Calculated properties

According to hybrid DFT (HSE06), an Al–Hf defect pair (Al_{Zr}–Hf_{Zr}) in baddeleyite (zirconia) (charge 0, spin 1/2, about C1 symmetry, nucleus: O with 3 Zr at 2.05 to 2.20 Å, 2.76 Å from the atom with the most spin) (remark: a lower, rearranged state exists; the sign means little, as η is near 1) has an oxygen-17 quadrupole coupling constant (QCC) of 1.07 MHz and a quadrupolar asymmetry parameter ηQ of 0.93.

At the PBEsol on HSE06 geometries level, O on N's site next to Si on B's site in h-BN (P63/mmc) (at the measured lattice, charge +1, spin 1/2, about Cs symmetry, nucleus: B with 3 N at 1.44 to 1.46 Å, 3.13 Å from the atom with the most spin) shows an isotropic hyperfine parameter a for ¹¹B of -0.30 MHz, an axial part b of the boron-11 hyperfine tensor (where A∥ = a + 2b) of 1.11 MHz, a ¹¹B quadrupolar coupling constant CQ of 3.47 MHz and a site spin magnetisation (Voronoi-cell integration) of 0.023 electrons.

According to DFT (r2SCAN), P on Te's site in zinc-blende CdTe (F-43m) (charge -1, Td symmetry, local vibrational mode: the only one, 3-fold degenerate) has a harmonic frequency ω of 305 cm⁻¹ and a vibrational wavenumber in the harmonic approximation using a cell with 64 sites and a single k point of 304 cm⁻¹.

At the BEEF-vdW on rev-vdW-DF2 geometries level, an ordered monolayer of the thiol C7H8S (R-SH → RS* + ½ H2, R = benzyl) on bare Mo(110) surface (4.77 molecules per nm², 2 per cell) (remark: this kind of calculation missed its lab check; such changes were mostly too negative) shows a work function shift relative to the uncoated surface of -1.49 eV.

At the RPBE on rescaled r2SCAN geometries level, a freestanding (001) thin film (t = 1.14 nm) of tantalum phosphide (No. 109) (8 atomic layers, unlike faces with the top one Ta-terminated, with 9 O atoms/nm² adsorbed in an ordered layer on the top face, 300 K, current along the more conductive in-plane <100> axis) (remark: not checked against measurements) shows a ballistic conductance per unit width G/W of 4.48 G₀/nm, a ballistic conductance per unit area of 0.303 ×10¹⁵ S/m², an area-normalized ballistic conductance relative to bulk of 6.00 and a conductivity ratio σ/σ_bulk assuming equal, constant relaxation times of 5.52.

According to DFT (r2SCAN), the Mn-H pair (Mn on Cu's site and interstitial H) in CuAl2 (I4/mcm) (θ phase structure, 96-site supercell, 4.38 Å apart, sharing no host neighbours, H beside 2 Al) has a shortest hydrogen-aluminum distance of 1.65 Å.

According to hybrid DFT (HSE06), a B–Ca defect pair (B_{Al}–Ca_{Al}) in wurtzite aluminum nitride (in its lowest form at each charge) (remark: not checked against measurements) has a lowest principal value of the defect elastic dipole, q = -1, Fermi energy at the valence-band maximum (expansion positive) of -3.9 eV, an intermediate principal value of the elastic dipole tensor (positive = expansive) for charge state -1, Fermi level at the VBM of 8.6 eV and an elastic dipole tensor, max. principal value (q = -1, EF at VBM, > 0 for expansion) of 23.3 eV.

At the r2SCAN ΔSCF on r2SCAN+rVV10 geometries level, a C atom (in C4H12NSi; bonded to 3 H and C; one of 2 alike) of the adsorbed product of the step SiH2(NEt2)2 → SiH2(NEt2)* + NEt2* on bare TiN(100) (coverage 0.86 per nm²) (remark: its lab check passed, but had no case like this; the program warned about the relaxation's electronic state; the product may have lower forms; the hole is probably overscreened in this small cell) shows a C 1s binding energy (referenced to the Fermi level, calibrated to one measured line) of 286.26 eV.

At the DFT (r2SCAN) level, an O atom (bonded to 1 Ga and 2 Zn; 2.89 Å from the defect) at an O vacancy holding two H (charge 0; as two H on metals; the missing O was bonded to 3 Ga; nearest metals Ga at 2.1 Å, Ga at 2.3 Å, Ga at 2.9 Å, Zn at 3.0 Å and Ga at 3.2 Å) in In-Ga-Zn oxide (amorphous, 1:4:1 metal atomic ratio) (remark: such values missed their lab check; a learned potential made the glass; includes a lasting rearrangement of the glass) shows a C_Q(¹⁷O) of 4.90 MHz and a ηQ of 0.72.

At the transition-state theory on r2SCAN+rVV10 level, the reaction B-O + HCl → B-Cl + H-O of one molecule with one B-O bond in BSG oxide with a 4:15 B-to-Si atomic ratio (simulation cell Si₃₀B₈O₇₂) (at one 1.36 Å bond picked as typical, with the attacked B bonded to 3 O, and the leaving O to 1 B and 1 Si at an angle of 143° to the bond) (remark: not checked against measurements; the glass is a bond-switching model; the highest of 2 saddles; no tunnelling or back reaction) shows a log10(A/s⁻¹) at 25 °C (ZPE term included in A) of 13.0, a log10 of the first-order rate constant in s⁻¹ at 400 °C for a molecule adjacent to the bond of 4.6, a log10 of the reaction rate per bond in s⁻¹ at 400 °C, in equilibrium with the gas at 1 bar of -2.0, a log10(A/s⁻¹) at 400 °C (ZPE term included in A) of 12.6, a log10 of the first-order rate constant in s⁻¹ at 900 °C for a molecule adjacent to the bond of 7.8 and a log10 of the reaction rate per bond in s⁻¹ at 900 °C, in equilibrium with the gas at 1 bar of 1.2.

According to transition-state theory on rev-vdW-DF2 on r2SCAN+rVV10 geometries, one H2 molecule in non-crystalline As₂Se₃ (remark: not checked against measurements; a learned potential made the glass; uncertain by an order of magnitude or more; a real film may be far more permeable; in some cells a lower path may be missing, or the top is approximate, as no saddle converged) has a common logarithm of the infinite-dilution permeability in mol m⁻¹ s⁻¹ Pa⁻¹ at T = 25 °C (median of 5 supercells) of -21.7, a common logarithm of the infinite-dilution permeability in mol m⁻¹ s⁻¹ Pa⁻¹ at T = 200 °C (median of 5 supercells) of -18.4 and a common logarithm of the infinite-dilution permeability in mol m⁻¹ s⁻¹ Pa⁻¹ at T = 400 °C (median of 5 supercells) of -16.8.

At the detailed balance with unit sticking on r2SCAN+rVV10//rev-vdW-DF2 level, AlHCl₂ adsorbed on the Al/Cu-terminated (001) surface of η2-CuAl, indexed with b < c < a (remark: the same calculation in rev-vdW-DF2 missed its lab check on binding energies) shows a log10 k_des(200 °C) in s⁻¹ of -6.0, a log10 k_des(300 °C) in s⁻¹ of -2.1 and a log10 k_des(400 °C) in s⁻¹ of 0.7.

At the DFT (r2SCAN) level, F on O's site in amorphous In-Ga oxide (In:Ga = 1:2) (at an O site originally bonded to Ga at 1.87 Å, Ga at 1.88 Å, Ga at 2.04 Å) (remark: a learned potential made the glass; not checked against measurements; one site in one model; includes a lasting rearrangement of the glass) shows a Fermi level, counted upwards from the conduction band minimum, at which the ion takes two electrons and parts into a neutral O vacancy and a distant ion (charge +1) of 0.85 eV.

According to DFT (r2SCAN), zirconium diboride (No. 191) (AlB2-type structure, in tension along [2-1-10], other stresses relaxed) (remark: past the first instability in r2SCAN) has a length of the most stretched B–B bond at 12.5% tensile strain of 2.027 Å, a length of the most stretched B–B bond at 15% tensile strain of 2.066 Å, a length of the most stretched B–B bond at 17.5% tensile strain of 2.103 Å, a length of the most stretched B–B bond at 20% tensile strain of 2.141 Å, a length of the most stretched B–B bond at 22.5% tensile strain of 2.180 Å and a length of the most stretched B–B bond at 25% tensile strain of 2.218 Å.

At the harmonic transition-state theory on r2SCAN+rVV10//rev-vdW-DF2 level, the elementary step Si₃H₈* → SiH₃SiH₂SiH₂* + H* on the Co/Si-terminated CoSi(100) surface precovered by 0.6 iPr-dad nm⁻² (1.56 nm² cell, iPr-dad: 1,4-diisopropyl-1,4-diazabutadiene) (remark: the same calculation in rev-vdW-DF2 missed its lab check on clean surfaces' barriers; the slab's lower magnetic state isn't used) shows a log10 γ (reaction probability per gas-phase collision with the surface, no blocking by the layer, 300 °C) of 0.0.

At the r2SCAN+rVV10 level, the band of the Mo-O stretch of O bonded to Ga and Mo (the lower in wavenumber of 2 such; one mode per cell) at the reacting site after the step O-MoO2Cl* + H2O → O-MoO2(OH)* + HCl (earlier: MoO2Cl2 binds at O-H and loses Cl as HCl) on amorphous InGaZnO4 with 6.9 OH per nm² (1.2 nm² cell) (remark: one small patch, and a learned potential made the glass; the product may have lower forms) shows a bond length averaged over the stretching bonds of 1.822 Å, an axial component of the bond's Cartesian interatomic force constant of 27.9 eV/Å² and a proportion of the band due to the named motion of 52 %.

At the G₀W₀@r2SCAN + r2SCAN relaxation energies level, a substitutional Sb impurity at the Al site in ordered In₀.₂₅Al₀.₇₅P (No. 215) (an ordered alloy) (remark: the host's gap may be too narrow; not converged with the cell's size; not checked against measurements) shows a charge-state transition level (2+/1+) referenced to the VBM of 1.21 eV and a charge-state transition level (1+/0) referenced to the VBM of 1.64 eV.

According to harmonic transition-state theory on r2SCAN+rVV10//rev-vdW-DF2, HCHO* → HCO* + H* on acac-precovered Ir(111) (3.1 acac/nm²) (1.61 nm² cell, acac: acetylacetonate) (remark: the same calculation in rev-vdW-DF2 missed its lab check on clean surfaces' barriers; the layer rearranges into a higher form than its reference, and a lower one may exist; the layer has a lower arrangement that the search missed; the search may have missed a lower arrangement of the layer; the saddle is mainly another motion than the bond's breaking) has a decadic logarithm of the forward rate coefficient in s⁻¹ at 200 °C of 12.3, a decadic logarithm of the forward rate coefficient in s⁻¹ at 300 °C of 12.4 and a decadic logarithm of the forward rate coefficient in s⁻¹ at 400 °C of 12.4.

At the hybrid DFT (HSE06) level, an O–vacancy defect pair (O_{N}–V_{N}) in hexagonal gallium nitride (net spin 1 μB at charge +1 and 0 μB at charge 0) (remark: such values missed their lab check) shows an energy released on relaxing charge state +1 from the equilibrium geometry of charge state 0 to its own of 0.77 eV, a dimensionless Huang–Rhys coupling constant S for the defect relaxing in charge state +1 from its charge 0 geometry of 27, a ħΩ (charge +1, +1/0 configuration coordinate) of 25 meV, an energy released on relaxing charge state 0 from the equilibrium geometry of charge state +1 to its own of 0.72 eV, a dimensionless Huang–Rhys coupling constant S for the defect relaxing in charge state 0 from its charge +1 geometry of 23 and a ħΩ (charge 0, +1/0 configuration coordinate) of 27 meV.

At the binary-encounter-Bethe (BEB) theory on Hartree-Fock orbitals with an ωB97M-V threshold level, gaseous Ti(NMe2)3 (name: tris(dimethylamido)titanium) (remark: not checked against measurements) shows a ⟨σ_ion v⟩ for Maxwellian electrons at kT_e = 2 eV of 1.2e-15 m³/s and a ⟨σ_ion v⟩ for Maxwellian electrons at kT_e = 3 eV of 6.8e-15 m³/s.

At the RPBE//r2SCAN+rVV10 level, the reaction O-Zr(C5H5)(OH)2* + H2O → O-Zr(OH)3* + CpH (co-reactant's ligand exchange; following O-H* + ZrCp(NMe2)3 → O-Zr(C5H5)(NMe2)2* + HNMe2 and then O-Zr(C5H5)(NMe2)2* + H2O → O-Zr(C5H5)(NMe2)(OH)* + HNMe2 and then O-Zr(C5H5)(NMe2)(OH)* + H2O → O-Zr(C5H5)(OH)2* + HNMe2; the grafted Zr is bonded to one O of the surface) on SiO₂(101) (α-cristobalite, 4.9 single silanols/nm²) (1.63 nm² cell) (remark: not checked against measurements) shows a reactant adsorption energy (negative if bound) of -0.03 eV, a ΔE_rxn (separated reactants → separated products) of -0.03 eV, an E(separated products) − E(separated reactants) at the best site found of -0.11 eV, a reaction energy from isolated reactants to adsorbed products (before desorption) of 0.11 eV and an energy required to desorb the gaseous product of -0.15 eV.

At the RPBE on r2SCAN geometries level, Li migration by the vacancy mechanism in RhSi (Pnma) (on Si's site, paired with a vacancy of Si, axes b < a < c) (remark: not checked against measurements) shows a vacancy–solute binding energy, positive for attraction of 0.15 eV.

According to r2SCAN on r2SCAN+rVV10 geometries, the reaction Si-C + HBr → Si-Br + H-C of one molecule with one Si-C bond in a-SiC:H (42 at.% H, Si₄₀C₄₄H₆₀) (at one 1.88 Å bond picked as typical, with the attacked Si bonded to 4 C, and the leaving C to 2 H and 2 Si at angles of 107°, 108° and 111° to the bond) (remark: the same calculation in r2SCAN+rVV10 missed its lab check on reaction energies; the glass is a bond-switching model) has an overall reaction energy from the free gas molecule and guest-free glass to the product (negative if downhill) of 1.73 eV.

According to PBE0-D3(BJ)//ωB97X-D3(BJ), the product complex of the gas-phase protolysis TaCp(CO)4 + HI → TaI(CO)4 + CpH (singlet) (remark: not checked against measurements) has a 298 K enthalpy referenced to the isolated reactants of -4.2 kJ mol⁻¹.

At the hybrid DFT (HSE06) level, a substitutional Au impurity at the Si site in β-silicon carbide (3C polytype, charge 0, spin 3/2, about Td symmetry, nucleus: Si with 4 C at 1.88 to 1.89 Å, 6.18 Å from the atom with the most spin, mean of 12 alike) shows a site spin magnetisation (Voronoi-cell integration) of 0.004 electrons, a spin-up minus spin-down p occupation in the atom's PAW sphere of 0.002 electrons and a d contribution to the site's PAW-sphere spin magnetisation of 0.001 electrons.

At the r2SCAN+rVV10 level, one V atom on free-standing monolayer 1T-HfSe2 with one Se vacancy in the upper face (where it lands from above) (remark: this method missed its lab check) shows a Δz from the sheet mid-plane (positive upward) of 2.04 Å.

At the r2SCAN+rVV10 level, a 2-atom Ti cluster on hydroxylated monoclinic HfO2(-111), with 2.3 terminal OH and 2.3 bridging OH per nm² (lowest form found, including any reaction with the surface) (remark: it reacts with the surface, and a lower structure may well be missing) shows a minimum Ti-Ti interatomic distance in the cluster of 2.57 Å, a minimum distance to surface O atoms of 1.86 Å, a net Bader charge of the cluster of 1.32 e, a μ_spin(cluster), Hirshfeld of 2.0 Bohr magnetons and a cluster–support adhesion energy, E_adh (gas-phase cluster fixed in the adsorbed geometry as reference, positive for binding) of 4.85 eV.

At the ωB97M-V//ωB97X-D3(BJ) level, gaseous TePhCl (name: chloro(phenyl)tellurium) shows a weight of Te-centered 5p orbitals in the relaxed anion's excess-electron orbital of 67 %, a weight of Cl-centered 3p orbitals in the relaxed anion's excess-electron orbital of 27 % and a root-mean-square (RMS) radius of the orbital occupied by the extra electron in the geometry-optimized anion of 2.1 Å.

According to DFT (r2SCAN), polar orthorhombic (Pca2_1) Hf₀.₅Zr₀.₅O₂, La on 6.25% of cation sites, Gd on 6.25% of cation sites, compensating O vacancies on 3.12% of O sites (stress-free, one quasi-random Hf14Zr14La2Gd2O62 cell) (remark: not checked against measurements) has a mean optical dielectric constant of 4.75.

According to DFT (r2SCAN), H interstitial in amorphous In-Ga-Zn-O (In:Ga:Zn = 1:1:2) (162-atom sample no. 3) (remark: a learned potential made the glass; the activation energy is too high, to judge by measurements) has a long-range diffusion barrier relative to the most stable site, q = +1 of 0.98 eV.

According to HSE06 on r2SCAN geometries, the F primary knock-on atom (PKA) in aluminum fluoride (α-AlF3 structure, bonded to 2 Al, 176-atom cell at 0 K, kicked about 3° off the line of one of its bonds, away from that neighbour, 29° from pointing at a bonded neighbour, 57° from the c axis, on a line that passes 0.8 Å from the F atom 5.0 Å ahead, one trajectory after a recoil of 39.1 eV) (remark: not checked against measurements) has a highest potential energy of any trajectory frame, referenced to the ideal crystal of 28.97 eV.

According to RPBE//rev-vdW-DF2, AlH3(N(CH3)3) adsorbed on Al/Co-terminated CoAl(110) precovered with 14.3 Al per nm² (0.91 nm² cell) (remark: the same calculation in rev-vdW-DF2 missed its lab check on clean surfaces; it may split as it lands) has a change in adsorption energy relative to the clean surface (positive = weaker binding) of 1.49 eV.